First-principles data

Crystal & Space group & Method & Result & experiment \\
\hline
FNa$_2$O$_2$Rh & P$\bar{3}$m1 & DFT-PBEsol & long-wavelength refractive index n$_∞$ averaged over polarisation directions 2.220 & - \\
indium phosphate (InPO$_4$) & I4$_1$/amd & DFT-PBEsol & long-wavelength refractive index n$_∞$ averaged over polarisation directions 1.864; extraordinary minus ordinary refractive index 0.072 & InPO4 (orthorhombic, Cmcm): refractive index 1.618 (middle principal value) \\
Mg3BN3 & P63/m & DFT-PBEsol & long-wavelength refractive index n$_∞$ averaged over polarisation directions 2.304; extraordinary minus ordinary refractive index -0.284 & - \\
CaMg$_2$S$_3$ & P$\bar{3}$m1 & DFT-PBEsol & long-wavelength refractive index n$_∞$ averaged over polarisation directions 2.339; extraordinary minus ordinary refractive index 0.009 & - \\
Al$_2$BGaN$_4$ & I$\bar{4}$ & DFT-PBEsol & long-wavelength refractive index n$_∞$ averaged over polarisation directions 2.264; extraordinary minus ordinary refractive index 0.015 & - \\
Al3P2As & Imm2 & DFT-PBEsol & long-wavelength refractive index n$_∞$ averaged over polarisation directions 2.955 & - \\
Ca$_2$Cl$_2$Te & P$\bar{3}$m1 & DFT-PBEsol & long-wavelength refractive index n$_∞$ averaged over polarisation directions 2.139; extraordinary minus ordinary refractive index -0.133 & - \\
Ag$_2$BeI$_4$ & I$\bar{4}$2m & DFT-PBEsol & long-wavelength refractive index n$_∞$ averaged over polarisation directions 2.188; extraordinary minus ordinary refractive index 0.005 & - \\